Computed values

Q: What does r2SCAN meta-GGA give for the (112) surface plane of titanium iridium germanide (TiIrGe) (space group Pnma, orthorhombic)?
A: The WF is 4.64 eV.

Task: estimate the r2SCAN+rVV10 result for the (111) surface plane of zirconium nitride (Zr2N) (space group P42/mnm, tetragonal).
Answer: WF 3.95 eV

Q: What does r2SCAN meta-GGA give for the (010) surface plane of barium iridium oxide (BaIrO3) (space group C2/c, monoclinic)?
A: The WF is 3.55 eV.

Q: What does r2SCAN meta-GGA give for the (100) surface plane of cobalt indium germanide (Co4InGe6) (space group I-42m, tetragonal) (without spin polarization)?
A: The WF is 4.51 eV.

Q: What does r2SCAN meta-GGA give for the (110) surface of Tb2HfAl9 (space group P4/mmm)?
A: The WF is 3.79 eV.

Q: What does r2SCAN meta-GGA give for the (101) surface plane of nickel silicide (Ni5Si2) (space group P4/mmm, tetragonal) (without spin polarization)?
A: The WF is 4.42 eV.

Q: What does r2SCAN meta-GGA give for the (131) surface of TiCo5 (space group Cmmm)?
A: The WF is 4.82 eV.

Task: estimate the r2SCAN meta-GGA result for the (001) surface plane of zirconium sulfide (Zr2S3) (space group C2/m, monoclinic).
Answer: WF 3.14 eV